DFT results

## hydrogen-passivated silicon (111) surface outside the reaction site, reaction NH3(g) → NH2* + H* (dissociative adsorption) at two neighbouring top atoms (bare Si and bare Si), lateral cell area of 1.15 nm²
transition-state theory on rev-vdW-DF2//r²SCAN+rVV10 results
remark: r2SCAN+rVV10 missed its lab check on barriers
base-10 logarithm of the rate constant (s⁻¹) at 400 °C, with the adsorbed state as the initial state: 10.5
base-10 logarithm of the rate constant (s⁻¹) at 600 °C, with the adsorbed state as the initial state: 11.0
base-10 logarithm of the rate constant (s⁻¹) at 800 °C, with the adsorbed state as the initial state: 11.3
base-10 logarithm of the rate constant (s⁻¹) at 1000 °C, with the adsorbed state as the initial state: 11.5

## (2×1) structure of the clean Si0.5Ge0.5(001) surface, reaction SiH2Cl2(g) → SiHCl2* + H* (dissociative adsorption) at the two atoms of one dimer (bare Si and bare Si), lateral cell area of 2.46 nm²
transition-state theory on HSE06-D3(BJ)//r²SCAN+rVV10 results
remark: r2SCAN+rVV10 missed its lab check on barriers; one random arrangement of the alloy
base-10 logarithm of the rate constant (s⁻¹) at 800 °C, with the adsorbed state as the initial state: 11.1
base-10 logarithm of the rate constant (s⁻¹) at 1000 °C, with the adsorbed state as the initial state: 11.2